1. Cu₄LiZn₈ (space group I4/mmm): r2SCAN+rVV10 net moment 0.00 μB/atom
2. FeMn₂Si (space group F-43m): r²SCAN net moment 0.50 μB/atom